{"compound": "hexagonal RuTi6TeSe", "space_group": "P-62m, No. 189", "method": "MS-B86bl", "remark": "doubtful: it includes the strain energy of another functional's geometry", "ΔE vs. P-6 order [meV per atom]": 2.178}